Crystal  Symmetry  Method  Result
WRh5  P-62m  DFT (PBEsol)  density of states within about 0.4 eV of the Fermi level 1.018 states/eV per atom
Ru2RhNi2Al5  P4mm  r2SCAN meta-GGA  formation energy -0.80 eV per atom